Formula	Space group	Case	Method	Computed widest band gap in the vicinity of the Fermi level [eV]	Computed E_LUMO − E_HOMO [eV]
Na4LiI5	Immm	-	PBEsol+D3	3.584	3.584
K2TeI4	I4/mmm	neutral vacancy on the iodine sublattice, 28-atom host supercell	TASK	1.143	1.143
AgNb3O8	Cm	sulfur-on-oxygen substitution (site 7 of 8), 6.25% S doping	optB86b-vdW	1.914	1.914
YAgSSe	P21	chlorine-on-selenium substitution, 1 out of 8	HSE	2.014	0.000
MgIn2GeO6	R3	-	LDA	2.074	2.074
In4P2AsSb	I-42m	-	HSE	0.628	0.628
perovskite CsCaH3	Pm-3m	-	HSE06@PBE	4.379	4.379
monoclinic AlNbO4	-	indium-on-niobium substitution, 1 out of 6	r²SCAN+D3(BJ)-ATM	2.912	0.339